Computed values

formula & space group & case & functional & substitution energy [eV] \\
\hline
Ag2AlAsS4 & P1 & Zn substituting for As, 1 in 4 & r2SCAN & -1.6 \\